{"formula": "Na2CuCaYS4", "sg": "P-42m", "xc": "rSCAN", "remark": "doubtful: it includes the strain energy of another functional's geometry", "mixing enthalpy with respect to P-43m Na3CaYS4 and P-43m Cu3CaYS4 [meV per atom]": -22.14}